At the DFT (PBEsol) level, the (10-10) surface of AuIn (space group P63/mmc) (14.9 Å film) (remark: doubtful) shows a density of states within about 0.2 eV of the Fermi level of 0.420 states/eV per atom.

At the r2SCAN meta-GGA level, the (100) surface plane of tetragonal SrPdSi$_{3}$ (space group I4mm) (6.4-Å-thick slab) (remark: doubtful) shows a density of states within about 0.2 eV of the Fermi level of 0.397 states/eV per atom.